First-principles data

LiOH·H2O (Ama2)
functional: r2SCAN+rVV10
formation enthalpy: -1.37 eV/atom
lab value: LiOH(H2O) (C2/m): formation enthalpy -790.5 kJ/mol, or -1.365 eV/atom (298 K)

Mo2WN2 (I4/mmm)
functional: PBE
atomic volume: 11.3 Å³ per atom